Simulation summary

Task: estimate the transition-state theory on optB88-vdW//r2SCAN+rVV10 result for the reaction Mo(CO)6 → Mo(CO)5* + CO* at a full inhibitor layer of trimethylamine (bound by NMe3 → C3H8N* + ½ H2; 3.4 per nm²) on W(110) (clean surface) (1.48 nm² slab cell, gas phase at 10 Pa) (remark: not checked against measurements; from a constrained structure, not a true saddle; other bonds change too; the inhibitors move aside, over an unknown barrier; the top may be a constrained point on the way into the layer; with estimated vibrations).
Answer: Arrhenius activation energy of the reaction from the adsorbed state at 250 °C 0.90 eV, base-10 logarithm of the unimolecular rate constant from the adsorbed state in s⁻¹ at 250 °C 1.7, log10 of the reverse rate constant in s⁻¹ at 250 °C -24.6 and log10 of the reaction probability per impingement at T = 250 °C -10.2

Task: estimate the rev-vdW-DF2 result for the reaction CCHCCHO* → CCHO* + CHC* on Mo(321) (remark: not checked against measurements).
Answer: ΔEr (each adsorbed species calculated separately) -0.68 eV

Q: What does r2SCAN meta-GGA give for P on Si's site next to a vacancy of Si in alpha-quartz SiO2 (P3221) (charge -3, C1 symmetry, atom: the defect's P, with 4 O as neighbours) (remark: further local modes may be missing)?
A: The largest wavenumber from the one-atom partial Hessian (rest of the lattice frozen) is 911 cm^-1, the ν̃_E (intermediate-stiffness axis, all other atoms fixed) is 663 cm^-1 and the lowest principal Einstein frequency of the atom with the rest of the lattice held fixed is 645 cm^-1.

Task: estimate the ωB97M-V/SMD//B3LYP-D4 with no outer waters result for the half-reaction [Ni(OH)2(H2O)4]⁺(aq) + H⁺(aq) + e⁻ → [Ni(OH)(H2O)5]⁺(aq) (remark: this method missed its lab check; the method's mean absolute error on like measurements is 0.49 V).
Answer: standard reduction potential vs. SHE 2.42 V